Computed values

Task: estimate the PBEsol result for phosphorus at the sulfur position (P_S) in Bi2Rh3S2 (I2_13) (1 in 8).
Answer: DOS near E_F (about ±0.4 eV) 0.515 states/eV per atom

Task: estimate the PBEsol result for the (110) MnWTa2 surface (Fm-3m) (8.8 Å film).
Answer: mean nearest-neighbour (NN) spacing 2.642 Å, slab thickness between the outermost nuclei 6.593 Å and minimum nearest-neighbour distance 2.609 Å

Q: What does N12 give for the (311) silicon surface (16.4 Å film, hydrogen-capped)?
A: The IP is 4.6 eV.

Q: What does HSE06 give for GaAlMgO4 (Imma)?
A: The formation energy referenced to the Fd-3m phases of MgAl2O4 and MgGa2O4 is 7.697 meV per atom.

Task: estimate the r2SCAN+rVV10 result for Sn substituting for Pt in NaPt3O4 (Pm-3n) (1 in 12).
Answer: DOS near E_F (about ±0.4 eV) 0.123 states/eV per atom

Task: estimate the HSE06 result for sulfur at the phosphorus position (S_P) in rock-salt indium phosphide (1 in 16).
Answer: DOS near E_F (about ±0.4 eV) 0.343 states/eV per atom

Q: What does PET-OMAD-S (machine-learned potential) give for PbSnPt6 (P4/mmm)?
A: The volume is 16 Å^3/atom.

Q: What does r2SCAN give for the (11-20) HfBeSi surface (P6_3/mmc) (5.5 Å film)?
A: The work function Φ is 4.4 eV.